Simulation summary

With LDA, we obtain for AuAg2 in Immm a DOS within ~0.2 eV of E_F of 0.247 states/eV per atom and a ⟨v_F⟩ of 12.40 10⁵ m/s.